RPBE run on Ru substituting for Cu at the (112)[1-10] symmetric tilt grain boundary in θ-CuAl2, 1.21 solute atoms per nm² (remark: not checked against measurements; may include another fault beside the boundary; a lower structure may exist) finished: segregation energy from the same sort of site in bulk CuAl2 (negative if bound) at the most stable site = -0.82 eV